Simulation summary

Calculations on HfRe2S3Se2Te (space group No. 8) (-2.4% isotropic strain within the (001) plane) with HSE06 hybrid DFT yield a calculated min. direct gap of 1.524 eV. Calculations on K2HgCl4 (space group No. 12) with MS1 (remark: doubtful) yield a hole eff. mass (directional harmonic avg.) of 1.928 m_0. Calculations on TiNbN2 (space group No. 123) (+1.6% isotropic strain within the (001) plane) with mBEEF yield a N(E) within ~0.2 eV of E_F of 0.468 states/eV per atom, an average Fermi velocity of 7.843 10⁵ m/s and an average in-plane normal stress (+ tensile, − compressive) of 10.52 GPa. With HSE06 hybrid DFT, we obtain for Sc2GaF9 (space group P-3m1) (-3.6% uniaxial strain along [0001], other dimensions held) (remark: doubtful: two programs disagree under PBEsol) a conduction-band effective mass of 3.61 m_0. With GGA-PBEsol, we obtain for Li4FeAs2 (space group No. 71) a K_0 of 14 GPa. With GGA-PBEsol, we obtain for Li4NCl (space group R-3m) a softest optical mode frequency at q = 0 (negative if unstable) of 137.9 cm^-1, a ⟨ε_∞⟩ of 4.110 and a long-wavelength refractive index n_∞ averaged over polarisation directions of 2.027. With GGA-PBEsol, we obtain for Mn3Ag11 (space group C2/m) an average distance from the Ag site to its 12 nearest neighbors of 2.838 angstrom. Calculations on Ca3SbBrCl2 (space group No. 123) with GGA-PBEsol yield a calculated energy band gap of 1.57 eV. With vdW-DF-cx, we obtain for HgZn4SeTe4 (space group Cm) (at 4.5 GPa) a calculated min. direct gap of 0.830 eV. Calculations on Mg5PrY2 (space group No. 139) with SevenNet-0 (machine-learned potential) yield an arithmetic mean of the Voigt and Reuss shear moduli of 15.77 GPa, a polycrystalline Young's modulus (Hill) of 41.93 GPa, a C11 of 66.53 GPa, a C12 of 23.05 GPa, a C13 of 34.19 GPa and a C33 of 52.00 GPa. Calculations on NaIn3As2Se2 (space group No. 115) with GGA-PBEsol yield a softest optical mode frequency at q = 0 (negative if unstable) of 35.96 cm^-1. With PET-MAD-S 1.6 (machine-learned potential), we obtain for Mg2Si (space group Fm-3m) a softest optical mode frequency at q = 0 (negative if unstable) of 270.1 cm^-1. With MACE-MPA-0 (machine-learned potential), we obtain for La2Ir4Si4ON (space group No. 123) a softest optical mode frequency at q = 0 (negative if unstable) of 55.24 cm^-1. Calculations on KAuCdS2 (space group No. 13) with r2SCAN meta-GGA yield a K_0 of 25 GPa. With r2SCAN meta-GGA, we obtain for Pb4STe3 (space group P4/mmm) (+1% uniaxial strain along [001]) a strain energy E_s of 1.131 meV atom⁻¹ and a uniaxial stress (+ tensile, − compressive) of 1.098 GPa. With GGA-PBEsol, we obtain for Pd2AuIn (space group P42/mmc) a V/N of 16.4 A^3/atom. Calculations on La2AgAuIn4 (space group No. 38) with HSE06 hybrid DFT yield a N(E) within ~0.2 eV of E_F of 0.376 states/eV per atom, an arithmetic mean of the Voigt and Reuss shear moduli of 32.82 GPa, a polycrystalline Young's modulus (Hill) of 84.81 GPa, a Poisson's ratio (Hill) of 0.292, a polycrystalline longitudinal sound velocity of 3.587 km s⁻¹ and a transverse sound velocity v_t of the polycrystalline aggregate of 1.944 km s⁻¹. With r2SCAN meta-GGA, we obtain for Co4CuAl5 (space group No. 166) (+2% isotropic strain within the (0001) plane) an a-axis lattice constant of 4.105 angstrom, a unit cell dimension c of 24.53 angstrom, a volumetric mass density of 6.044 g/cm3, a mean nearest-neighbour distance of 2.422 angstrom, a d_min(Co–first shell) of 2.408 angstrom and a d_max from Co to its first coordination shell of 2.900 angstrom. Calculations on PbCdS2 (space group P3m1) (at 2 GPa) with GGA-PBEsol yield a conduction-band effective mass of 0.38 m_0. Calculations on YZr2Au3 (space group No. 123) with PET-OMAD-S (machine-learned potential) yield an arithmetic mean of the Voigt and Reuss shear moduli of 15.43 GPa, a polycrystalline Young's modulus (Hill) of 44.27 GPa, a C11 of 120.3 GPa, a C12 of 117.2 GPa, a C13 of 105.1 GPa and a C33 of 126.4 GPa. Calculations on C2H18CdN2O12S2 (space group No. 2) (ε_biax = +1.6% in the (001) plane, all other strains zero) with DD-RSH-CAM yield a calculated energy band gap of 9.80 eV. With PBEsol+DMFT, we obtain for NiZn7 (space group Fm-3m) a largest persistent d-electron local moment in the paramagnet of 0.030 Bohr magnetons, a maximum equal-time d-shell moment of 0.887 Bohr magnetons and a quasiparticle mass renormalisation of 1.061. Calculations on Sc2RuPd (space group No. 225) with rSCAN (remark: doubtful: it includes the strain energy of another functional's geometry) yield a formation energy per atom of -0.82 eV/atom. Calculations on MgLa2SiO6 (space group No. 148) (-1.2% isotropic strain within the (0001) plane) with r2SCAN meta-GGA yield a calculated energy band gap of 4.37 eV. Calculations on tin(IV) oxide (space group No. 87) (applied [100]–[001] shear of +1.12%) with r2SCAN meta-GGA yield a calculated min. direct gap of 2.768 eV. When unstrained SnO2 (rutile, P42/mnm) is measured, the band gap is 3.5 eV. With HSE06 hybrid DFT, we obtain for indium monoantimonide (space group No. 166) a calculated energy band gap of 0.00 eV. In experiments on InSb (ZnS type, F-43m), the band gap is 0.17 eV (298 K). Calculations on Sc3Cd2In (space group No. 123) with BEEF-vdW yield a C33 of 73.86 GPa, a C44 of 57.65 GPa and a Poisson's ratio (Hill) of 0.309. Calculations on ZrFePt4 (space group No. 216) with GGA-PBEsol yield a formation energy per atom of -0.39 eV/atom. With r2SCAN meta-GGA, we obtain for Ca2YO3 (space group P-3m1) a N(E) within ~0.2 eV of E_F of 0.172 states/eV per atom, an arithmetic mean of the Voigt and Reuss shear moduli of 88.50 GPa, a polycrystalline Young's modulus (Hill) of 216.7 GPa, a C11 of 245.1 GPa, a C12 of 68.48 GPa and a C13 of 78.47 GPa. With TASK, we obtain for β-NaFeO2-type magnesium silicon nitride (under uniaxial strain of +1.6% in the [001] direction) a hole eff. mass (directional harmonic avg.) of 1.453 m_0. With GGA-PBEsol, we obtain for Nb2BiS6 (space group No. 12) a N(E) within ~0.2 eV of E_F of 0.226 states/eV per atom. With PET-OMat-S (machine-learned potential), we obtain for Si2GeC3 (space group No. 8) (Cm chemical order, 33% hetero-pairs) an energy relative to the Cm ordering with 50% unlike pairs of 6.904 meV atom⁻¹.